{"compound": "clean Ir(111)", "system": "surface Ir atom (bonded to 9 Ir, and to Cl of the adsorbate; level with the adsorbate-free surface's top heavy atom; one of 4 alike) beside reacted SiMe2Cl2 (split into C2H6ClSi (on Ir) and Cl (on Ir)), θ = 0.98 nm⁻²", "method": "RPBE ΔSCF on r²SCAN+rVV10 geometries", "remark": "its lab check passed, but had no case like this; other products may be lower", "EB(Ir 4f7/2) (EF = 0, calibrated to one experimental line) [eV]": 60.43, "XPS chemical shift of Ir 4f7/2 from the substrate component [eV]": -0.38}